Simulation summary

Crystal	Space group	System	Functional	Remark	Result
fcc neptunium dihydride	-	under biaxial strain of +2.4% in the (001) plane	HSE	not the ground state	mean density of states in a window of roughly ±0.2 eV centred on E<sub>F</sub> 0.387 states/eV per atom; spin polarization near the Fermi level 48.08 %; highest spin magnetic moment among all atomic sites 2.939 Bohr magnetons
CsRbBa<sub>2</sub>P<sub>2</sub>	P-4m2	-	MS-B86bl	-	hole effective mass (harmonic mean over directions) 1.192 m_0
AlB<sub>4</sub>N<sub>5</sub>	I-4	-	TPSS	-	ΔH<sub>f</sub> -1.1 eV atom⁻¹
chromium diboride (CrB<sub>2</sub>)	R-3m	under biaxial strain of -1.2% in the (10-10) plane	r²SCAN	-	perpendicular strain ε<sub>⊥</sub> along the (10-10) normal 0.498 %